| formula | symmetry | method | remark | enthalpy of formation [eV/atom] |
|---|---|---|---|---|
| F$_6$GaNb | P312, no. 149 | SevenNet-0 (machine-learned potential) | doubtful: it relaxed to a cell whose proportions differ from the given one's by over 8% | -2.7 |
| Pd$_3$TiZn$_6$Zr$_2$ | Imm2, no. 44 | hybrid DFT (HSE06) | - | -0.5 |
| FrK3I4 | Cmmm | rev-vdW-DF2 | - | -1.7 |
| GePd$_2$Sb | Pmc2$_1$, no. 26 | hybrid DFT (HSE06) | doubtful: it includes the strain energy of another functional's geometry | -0.5 |
| Mo$_2$RuTi$_2$ | I4/mmm, no. 139 | DFT (r2SCAN) | - | -0.5 |
| BeO$_2$ | Pa$\bar{3}$, no. 205 | DFT-PBEsol | - | -1.5 |
| S$_3$SbSc$_3$ | Cm, no. 8 | r²SCAN+SOC | doubtful: it includes the strain energy of another functional's geometry | -1.5 |
| Cl$_7$RbSc$_2$ | Cmmm, no. 65 | r²SCAN+D3(BJ)-ATM | - | -2.4 |
| SiW$_2$ | I4/mcm, no. 140 | optB86b-vdW | doubtful: it includes the strain energy of another functional's geometry | -0.1 |
| C$_3$La$_4$ | I$\bar{4}$3d, no. 220 | SCAN | doubtful: it includes the strain energy of another functional's geometry | -0.1 |
| ordered Si$_{2.5}$Ge$_{1.5}$C | R3m, no. 160 | DFT-PBEsol | - | 0.3 |
| Fr2CsRbPt2H4 | Amm2 | DFT-PBEsol | - | -0.3 |